DFT results

formula & symmetry & system & functional & remark & result \\
\hline
α-quartz SiO2(10-10) with 7.6 vicinal silanols per nm² & - & band of the antisymmetric Si-O stretch of O bonded to two Si (one mode per cell) at the reacting site after the step O-H* + SiMe3(NMe2) → O-SiMe3* + HNMe2, 1.3 nm² cell & HSE06-D3(BJ) & such values missed their lab check in r2SCAN+rVV10; the product may have lower forms & harmonic frequency 1031 cm^-1 \\
a Ge dangling bond (backed by two Ge and one O) near the interface of HfO2 on Ge(001) & - & 0.4 Å into the Ge from interface 2, the lower (001) face of Ge against HfO2, total charge -1, reaction: Ge-H + H in a bond of the channel → bare Ge + H2 & r2SCAN + transition-state theory with a kT/h prefactor & one path at one site in one model; the bonds that change differ from those named; may include a change elsewhere in the stack; an end point may not be fully relaxed; the products have a lower arrangement; not checked against measurements & log10 of the ZPE-corrected reverse rate constant in s⁻¹ at 125 °C -2.0; log10 of the ZPE-corrected reverse rate constant in s⁻¹ at 400 °C 4.3 \\
free-standing (101) slab of monoclinic (P21/c) Hf₀.₅Zr₀.₅O₂ with 3 cation layers & - & Hf and Zr in alternate planes, bare & r2SCAN+rVV10 & not checked against measurements; the film left that phase as it relaxed, and what it became depends on the search; the k-mesh can miss a band edge & ionisation energy I measured to the upper of the slab's two vacuum levels 8.98 eV; calculated Eg (counting any surface states) 5.03 eV \\
the reaction CF3C(O)CHC(CF)O* → CF2C(O)CHC(CF)O* + F* on Al/Cu-terminated θ-CuAl2(101) & - & - & rev-vdW-DF2 & - & C-F bond length in the transition state (breaking bond) 1.67 Å; imaginary frequency of the transition state (magnitude, rigid slab) 432 cm^-1; Q_ads^TS (Bader, net) -2.75 e; ZPE correction to the forward barrier -0.06 eV \\
interstitial N near the interface of SiO2 on Si3N4 & - & 1.2 Å into the amorphous SiO2 from interface 1, bonded to 1 N at charge +3, bonded to 3 Si at charge -3 & HSE06 & one site in one model; its rebonding leaves an atom further out short of a bond; the defect moves or rebonds away from this site; not converged with the cell's size; its depth differs with its charge; this method missed its lab check & (+2/+1) charge transition level above the VBM of amorphous Si₃N₄ 0.29 eV; CTL (+2/+1) depth below the a-Si₃N₄ CBM 4.15 eV; (+2/+1) charge transition level above the VBM of amorphous SiO₂ 2.70 eV; CTL (+2/+1) depth below the a-SiO₂ CBM 4.77 eV \\
amorphous In-Ga-Zn oxide (In:Ga:Zn = 1:3:6) & - & Zn atom (with a share of the trapped electrons; neighbours O at 1.98 and 2.07 Å; H at 1.69 Å; nearest metal Ga at 2.58 Å; 1.67 Å from the defect) at an O vacancy with one H 2.9 Å away (charge -1; as H on metal; the missing O was bonded to 1 Ga and 3 Zn; the metals nearest to the vacant site are Zn at 1.7 Å, Ga at 1.7 Å, Zn at 1.7 Å, Zn at 2.6 Å and Zn at 2.9 Å) & HSE06 ΔSCF on r2SCAN geometries & not checked against measurements; a learned potential made the glass; metals trap two of the electrons, and in HSE06 such forms are almost never as stable as charge +1; without the cell's charged background, about 0.2 eV higher per unit of positive charge & core-electron binding energy shift ΔCEBE of Zn 2p from the Zn mean in the defect-free film 0.17 eV \\
pre-reaction complex of the gas-phase protolysis Ti(OH)F₃ + H₂O → Ti(OH)₂F₂ + HF & - & singlet & PBE0-D3(BJ)//ωB97X-D3(BJ) & not checked against measurements & H_rel (298 K, separated reactants as zero) -39.6 kJ mol⁻¹ \\
amorphous mixed oxide of indium, gallium and zinc in the atomic proportions 1:1:2 & - & In atom (bonded to 5 O; 3.91 Å from the defect) at interstitial H (charge -1; as H on metal; nearest metals Zn at 1.8 Å, Zn at 1.8 Å, Zn at 2.5 Å, Zn at 2.7 Å and In at 3.0 Å) & r2SCAN & not checked against measurements; a learned potential made the glass; usually not the lowest form at this charge; without the cell's charged background, about 0.2 eV higher per unit of positive charge; with the core hole its sign may differ & initial-state In 1s core-level binding energy shift relative to the In average in the defect-free film -0.06 eV; defect-induced initial-state shift in the In 1s binding energy of the same atom 0.03 eV \\
AlN(101̄0) fully covered with Al–NH₂ and N–H groups (one adsorbate per top-layer Al or N) & - & band of the antisymmetric Al-N stretch of NH bonded to three Al (one mode per cell) at the reacting site after the step N-H* + HfCl4 → N-HfCl3* + HCl, 0.9 nm² cell & r2SCAN+rVV10 & not checked against measurements; noisy force constants; the product may have lower forms; less sure, as it couples to atoms that were held & IR band intensity per simulation cell (electric field along the surface normal) 0.0 km/mol \\
baddeleyite-type hafnium oxide & - & S–vacancy defect pair (SO–VO), charge -1, spin 1/2, on the O site with 3 Hf at a mean 2.08 Å and the O site with 3 Hf at a mean 2.08 Å, about C1 symmetry, nucleus: Hf with 7 O at 2.05 to 2.24 Å, 3.49 Å from the atom with the most spin & PBEsol on HSE06 geometries & this charge is never the stable one & atomic spin population (Voronoi partitioning) 0.017 electrons \\
La atom occupying an Ti site in amorphous Ti₄₇N₃₃O₂₀ & - & mean over sites & PBEsol on r2SCAN geometries & not checked against measurements; a learned potential made the glass & substitutional formation energy referenced to bulk La and bulk Ti 2.09 eV \\
tantalum nitride & Fm3̄m, no. 225 & freestanding 1.32 nm (100) film, 6 atomic layers & RPBE on rescaled r2SCAN geometries & - & N(EF) 0.365 states/(eV atom) \\
a-InGaO (In:Ga = 1:2) & - & O atom (bonded to 1 In and 2 Ga; 2.94 Å from the defect) at an O vacancy holding one H (charge +1; as H on metal; the missing O was bonded to 1 In and 2 Ga; nearest metals Ga at 1.9 Å, In at 2.3 Å, Ga at 2.5 Å, Ga at 2.8 Å and Ga at 3.5 Å) & r2SCAN & not checked against measurements; a learned potential made the glass; without the cell's charged background, about 0.2 eV higher per unit of positive charge; with the core hole its sign may differ & initial-state O 1s core-level binding energy shift relative to the O average in the defect-free film 0.45 eV; defect-induced initial-state shift in the O 1s binding energy of the same atom 0.13 eV \\
a-HfF₄ & - & reaction Hf(Me2amd)2* + F* + H(Me2amd)(g) → Hf(Me2amd)3* + HF(g) (Me2amd = N,N'-dimethylacetamidinate) at a top Hf atom (originally bonded to 6 F), 1.39 nm² cell & ωB97M-V//r2SCAN+rVV10 & not checked against measurements; a state may be metastable; one site of one small amorphous model & ligand-uptake reaction energy 1.00 eV \\
Al7BN8 & Cm & Ni on B's site, an ordered alloy & HSE06 & this method missed its lab check & q_max (stable charge states) 0.00 e; q_min (lowest stable charge state) -2 e \\
pre-reaction complex of the gas-phase protolysis Ta(OH)₂Cl₃ + H₂O → Ta(OH)₃Cl₂ + HCl & - & singlet & r2SCAN-D4//ωB97X-D3(BJ) & not checked against measurements & H_rel (298 K, separated reactants as zero) -73.7 kJ mol⁻¹ \\
hexagonal lanthanum oxide & P3̄m1, no. 164 & Hf–O defect pair (Hf_La–Oᵢ), charge 0, spin 1/2, about Cs symmetry, nucleus: Hf with 5 O at 2.00 to 2.11 Å, part of the defect, 3.32 Å from the atom with the most spin & HSE06 & this charge is never the stable one & atomic spin population (Voronoi partitioning) 0.000 electrons; d contribution to the site's PAW-sphere spin magnetisation -0.002 electrons \\
bare bixbyite In2O3(111) & - & O atom (bonded to C, and to In of the surface; accepting an H bond from O) of intact adsorbed acetylacetone (enol), coverage 0.56 per nm² & r2SCAN+rVV10 & at best metastable, as a reacted form is lower & d_O-C 1.35 Å; length of the O-In bond to the substrate 2.20 Å; H···A hydrogen-bond length (accepted from O) 1.48 Å; height relative to the topmost heavy atom of the surface before adsorption 0.9 Å \\
a-GaZnO (Ga:Zn = 1:5) & - & Zn atom (neighbours O at 1.90 and 1.92 Å; H at 1.65 Å; nearest metal Ga at 2.57 Å; 1.56 Å from the defect) at an O vacancy holding one H (charge 0; as H on metal; the missing O was bonded to 1 Ga and 2 Zn; nearest metals Zn at 1.6 Å, Ga at 1.9 Å, Zn at 1.9 Å, Zn at 3.1 Å and Zn at 3.5 Å) & HSE06 on r2SCAN geometries & not checked against measurements; a learned potential made the glass; it may ionize in a larger cell; the isotropic part lacks core polarization; this form is never the stable one in HSE06 & isotropic part of the ⁶⁷Zn hyperfine interaction 16.3 MHz; zinc-67 principal hyperfine parameter A of smallest magnitude 2.9 MHz; ⁶⁷Zn hyperfine principal value (intermediate in magnitude) 9.2 MHz; largest-magnitude principal component of the zinc-67 hyperfine interaction 36.8 MHz \\
amorphous In-Ga-Zn oxide (In:Ga:Zn = 5:1:6) & - & In atom (bonded to 5 O; 3.80 Å from the defect) at interstitial H (charge -1; as H on metal; nearest metals Zn at 1.6 Å, In at 2.0 Å, Zn at 2.4 Å, Zn at 2.6 Å and Zn at 3.2 Å) & HSE06 on r2SCAN geometries & such values missed their lab check, which had only other elements; a learned potential made the glass; usually not the lowest form at this charge; includes a lasting rearrangement of the glass & quadrupole coupling constant C_Q of ¹¹⁵In -246 MHz \\
the aqueous cleavage of the W-O bond of WO2(OH)-OWO2OH (a cluster model of WO3) by Cl⁻ & - & 3 further explicit waters, etchant at 1 mol/L, a path on which the metal first binds the new group & ωB97M-V/SMD//B3LYP-D4 & this method missed its lab check; includes the metal's uptake of water; the metal may hold too few waters; forms with a further bridge, which can be much lower, were left out & ΔEel(separated reactants → reactant complex) -116.8 kJ mol⁻¹; electronic energy of TS1 (W–Cl bond formation) relative to the isolated reactants -112.4 kJ mol⁻¹; electronic energy ΔE of the intact-bond intermediate with a new non-aqua ligand on the metal, measured from the isolated reactants -126.8 kJ mol⁻¹; Eel(product complex) − Eel(separated reactants) -79.3 kJ mol⁻¹ \\
GeH(NH₂)₃ + NH₃ → Ge(NH₂)₄ + H₂ (gas-phase protonolysis) & - & - & PW6B95-D3(BJ)//ωB97X-D3(BJ) & - & H(products) − H(reactants) at 298 K -15.8 kJ mol⁻¹ \\
transition state for the gas-phase addition reaction MoOCl₄ + H₂S → Mo(OH)(SH)Cl₄ & - & singlet path & ωB97X-D3(BJ) & - & d(H–S) of the breaking bond 1.76 Å; H-S Mayer bond order (breaking bond) 0.40; length of the forming Mo–S bond 2.58 Å; MBO(Mo···S) for the bond being formed 0.86; length of the forming H–O bond 1.12 Å; MBO(H···O) for the bond being formed 0.55 \\
a-Ga₂O₃ & - & Ga atom (bonded to 4 O at 1.78 to 1.89 Å), defect-free, quenched sample 8 & r2SCAN with semicore states & such values missed their lab check; a learned potential made the glass & NQCC C_Q for Ga-71 -25.3 MHz \\
monoclinic ZrO2 & P21/c & Os on Zr's site, charge 0, spin 1, about C1 symmetry, nucleus: Zr with 7 O at 2.04 to 2.31 Å, 3.41 Å from the atom with the most spin & HSE06 & hardly checked against measurements for such a metal; the isotropic part is numerically unsure by about 3 MHz; the isotropic part lacks core polarization & ⁹¹Zr Fermi contact term A_iso -6.32 MHz \\
dititanium nitride & P4₂/mnm, no. 136 & Cl bound to the N vacancy, Cl next to 6 Ti & RPBE on rescaled r2SCAN geometries & not checked against measurements; the lowest interstitial has a host atom off its site, which may take a high barrier to reach; in the undisturbed crystal it would dissolve less, bind to vacancies more strongly and perhaps move faster & vacancy trapping energy of interstitial chlorine neglecting zero-point energy (positive when trapping is favorable) 1.86 eV; energy released when the vacancy captures an interstitial Cl atom (positive if exothermic, with r²SCAN zero-point correction) 1.86 eV \\
Ga at the Al site near the Al₀.₂₅Ga₀.₇₅N(0001) interface with Al₂O₃ on top & - & 1.7 Å into the amorphous Al2O3 from interface 1, the Ga face, (0001), of Al0.25Ga0.75N against Al2O3, at a site bonded to 5 O & HSE06 & one site in one model; one charge is only metastable; this method missed its lab check & 0/-1 trap level above the Al₀.₂₅Ga₀.₇₅N valence band edge 4.71 eV; E_CBM(Al₀.₂₅Ga₀.₇₅N) − ε(0/-1) -1.00 eV; (0/-1) charge transition level above the VBM of amorphous Al₂O₃ 5.07 eV; CTL (0/-1) depth below the a-Al₂O₃ CBM 0.36 eV \\
gaseous Sc(OH)(OEt)2 & - & name: diethoxo(hydroxo)scandium & ωB97M-V//ωB97X-D3(BJ) & - & energy change of the cation on relaxation from the neutral geometry -0.73 eV \\
a-GaZnO (Ga:Zn = 1:1) & - & Zn atom (bonded to 4 O; 3.61 Å from the defect) at an O vacancy (charge +2; the missing O was bonded to 3 Ga; nearest metals Ga at 1.8 Å, Ga at 1.8 Å, Ga at 2.3 Å, Zn at 3.3 Å and Zn at 3.4 Å) & r2SCAN & such values missed their lab check; a learned potential made the glass; includes a lasting rearrangement of the glass; the sign means little, as η is near 1 & QCC C_Q for Zn-67 21.5 MHz; EFG asymmetry parameter η 0.95 \\
Sn_Ga-H complex near the a-Al₂O₃/a-InGaZnO₄ interface & - & 2.5 Å into the amorphous InGaZnO4 from interface 2 & r2SCAN & one site in one model; not checked against measurements & passivation energy with respect to molecular H₂ for EF at midgap of amorphous InGaZnO₄ (exothermic < 0) -1.25 eV \\
P on Si's site with added H near the interface of SiO2 on Si0.75Ge0.25(001) strained to Si & - & 3.5 Å into the Si0.75Ge0.25 from interface 1 & r2SCAN & one site in one model; not checked against measurements & Eb(H) at constant q = +1 (vs. free H atom, Eb > 0 means bound) 0.99 eV \\
regular Si atom (as a self-trapping site) near the interface of SiO2 on Si(001) (model 3) & - & 4.1 Å into the amorphous SiO2 from interface 2, at a site bonded to 4 O & HSE06 & one site in one model; shallow levels aren't counted & thermodynamically stable charge state across the entire band gap of Si 0.00 e \\